Simulation summary

Formula	Space group	Method	Result
YNiAu	C2/m	r2SCAN	ε′(633 nm) -2.8; imaginary part of the dielectric function at 633 nm 21
PrRuSi₂	P2₁/m	r2SCAN	11 component of the elastic stiffness tensor in Voigt notation 244 GPa; 12 component of the elastic stiffness tensor in Voigt notation 106 GPa; 13 component of the elastic stiffness tensor in Voigt notation 71.5 GPa; 22 component of the elastic stiffness tensor in Voigt notation 177 GPa; 23 component of the elastic stiffness tensor in Voigt notation 84.1 GPa; 33 component of the elastic stiffness tensor in Voigt notation 243 GPa